Simulation summary

- m-phase HfO2(010) film between TiN(001) contacts, interstitial O (2.1 Å into the monoclinic HfO2(010) from the electrode's outer plane; nearest its centre are O at 0.0 Å, Hf at 2.0 Å and Ti at 2.1 Å) in a stack: PBEsol on r2SCAN geometries (remark: atoms' shifts narrowly missed their lab check; one small model of the interface; the stack has a lower, rebuilt form; includes a wider rearrangement of the stack; atoms move off their sites) defect-induced O 1s core-level binding-energy shift without final-state effects, for an individual atom 3.3 Å from the defect centre -0.13 eV, defect-induced O 1s core-level binding-energy shift without final-state effects, for an individual atom 3.4 Å from the defect centre 0.40 eV, defect-induced Ti 2p core-level binding-energy shift without final-state effects, for an individual atom 3.5 Å from the defect centre 0.13 eV, defect-induced Ti 2p core-level binding-energy shift without final-state effects, for an individual atom 3.6 Å from the defect centre 0.06 eV
- SiO2/4H-SiC (polar faces), O dangling bond (backed by one Si) (charge -1; 3.4 Å into the amorphous SiO2 from the interface at the Si face (0001) of 4H-SiC; nearest its centre are O at 0.0 Å, Si at 1.5 Å and O at 2.7 Å) in a stack: PBEsol on HSE06 geometries (remark: atoms' shifts narrowly missed their lab check; one small model of the interface) defect-induced O 1s core-level binding-energy shift without final-state effects, for an individual atom 0.0 Å from the defect centre -3.68 eV, defect-induced Si 2p core-level binding-energy shift without final-state effects, for an individual atom 1.5 Å from the defect centre -2.23 eV, mean defect-induced chemical shift of the oxygen 1s binding energy (initial state, 2 atoms, lower-valued of 2 environments at 2.7 Å from the defect centre) -1.29 eV, initial-state O 1s core-electron binding energy shift (ΔCEBE) induced by the defect on one atom lying 2.7 Å from its centre, the higher in value of 2 classes at that radius -1.21 eV, initial-state O 1s BE shift due to the defect for the atom with the lower of 2 distinct values 2.8 Å from its center -1.05 eV, initial-state O 1s core-electron binding energy shift (ΔCEBE) induced by the defect on one atom lying 2.8 Å from its centre, the higher in value of 2 classes at that radius -0.79 eV
- monoclinic HfO2(001) on amorphous SiO2, O vacancy (charge -1; spin moment 1 μB; 1.5 Å into the monoclinic HfO2 from the interface; nearest its centre are Hf at 1.9 Å, Hf at 2.1 Å and Hf at 2.3 Å) in a stack: PBEsol on HSE06 geometries (remark: atoms' shifts narrowly missed their lab check; one small model of the interface) defect-induced O 1s BE shift without final-state effects (mean of 2 atoms 3.1 Å from the defect center) -0.27 eV, initial-state O 1s BE shift due to the defect for the atom with the lower of 2 distinct values 3.3 Å from its center -0.33 eV, initial-state O 1s core-electron binding energy shift (ΔCEBE) induced by the defect on one atom lying 3.3 Å from its centre, the higher in value of 2 classes at that radius -0.18 eV, defect-induced Hf 4f core-level binding-energy shift without final-state effects, for an individual atom 3.5 Å from the defect centre -0.27 eV, defect-induced O 1s core-level binding-energy shift without final-state effects, for an individual atom 3.5 Å from the defect centre -0.24 eV, initial-state O 1s BE shift due to the defect for the atom with the lower of 2 distinct values 3.6 Å from its center -0.52 eV
- SiO2/Si(001) structure after nitridation, Si dangling bond (backed by three Si) with added F (charge 0; 0.6 Å into the Si from the interface; nearest its centre are F at 0.8 Å, Si at 0.8 Å and Si at 2.7 Å) in a stack: PBEsol on HSE06 geometries (remark: atoms' shifts narrowly missed their lab check; one small model of the interface) defect-induced O 1s core-level binding-energy shift without final-state effects, for an individual atom 3.7 Å from the defect centre -0.01 eV, defect-induced Si 2p core-level binding-energy shift without final-state effects, for an individual atom 3.7 Å from the defect centre -0.05 eV, defect-induced Si 2p core-level binding-energy shift without final-state effects, for an individual atom 3.8 Å from the defect centre 0.02 eV, defect-induced O 1s core-level binding-energy shift without final-state effects, for an individual atom 3.9 Å from the defect centre -0.02 eV, defect-induced Si 2p BE shift without final-state effects (mean of 2 atoms 3.9 Å from the defect center) 0.01 eV, defect-induced O 1s core-level binding-energy shift without final-state effects, for an individual atom 4.0 Å from the defect centre -0.04 eV